First-principles data

HSE06 on r2SCAN geometries run on a-In-Zn-O (cation ratio In:Zn = 2:1), O atom (bonded to 2 In and 2 Zn; 3.64 Å from the defect) at an O vacancy (charge 0; the missing O was bonded to 3 In and 1 Zn; nearest metals In at 1.7 Å, Zn at 1.8 Å, In at 2.2 Å, In at 3.0 Å and In at 3.3 Å) (remark: such values missed their lab check; a learned potential made the glass; it may ionize in a larger cell) finished: ¹⁷O quadrupole coupling constant (C_Q) = 2.03 MHz
r2SCAN run on polar orthorhombic (Pca21) ZrO2 with Gd on 6.25% of the cation sites, Ce on 3.12% of the cation sites and compensating vacancies on 1.56% of the O sites, stress-free, one quasi-random Zr29Gd2CeO63 cell (remark: not checked against measurements) finished: BH = 198 GPa, shear modulus (Voigt–Reuss–Hill average) = 94 GPa
PBEsol run on Al1 Ir1 (space group #221), H atoms randomly occupying interstitial sites, 2.8 for every 100 atomic sites of the perfect crystal finished: density = 13.5 g/cm^3, relative volume difference from the pristine crystal with the same number of sites (uncertain by 0.5 percentage points or more) = 1.1 %
PW6B95-D3(BJ)//ωB97X-D3(BJ) run on gas-phase abstraction pathway from RuF5 + SiH3 to RuF4 + SiH3F (remark: the same calculation in ωB97M-V missed its lab check on transition metals' reaction enthalpies) finished: enthalpy of reaction at 298 K = -372.4 kJ mol⁻¹
rev-vdW-DF2 run on dissociation of adsorbed CHNH2 into CHNH* and H* on Si-terminated t-MoSi2(112) (tetragonal) (remark: this method missed its lab check; the surface itself rearranges) finished: forward activation barrier from the adsorbed reactant = 0.99 eV
CCSD(T)//PBE0-D3(BJ) run on the gas-phase reaction SbH2Cl → SbH2 + Cl finished: bond dissociation enthalpy at 298 K = 307.1 kJ mol⁻¹
ωB97M-V//r2SCAN+rVV10 run on amorphous SiO2 with 4.1 OH per nm², tricarbonyl(trimethylenemethane)ruthenium adsorbed, 1.45 nm² cell (remark: not checked against measurements; one patch of a glass that a learned potential made; the reference surface relaxed to a lower form; the slab has a lower form) finished: adsorption energy of the intact molecule, negative when bound = -0.89 eV
DD-r2SCAN run on ZB InP, V_In, total magnetization (μB): 1 for q = -2, 0 for q = -3 (remark: such values missed their lab check) finished: Eem^vert (e⁻ capture, initial q = -2) = 0.07 eV, vertical defect-to-conduction-band transition energy, initial charge -3 = 0.75 eV, vertical emission energy for radiative hole capture at charge state -3 = 0.73 eV, vertical excitation energy from the VBM to the defect level, initial charge state -2 = 1.41 eV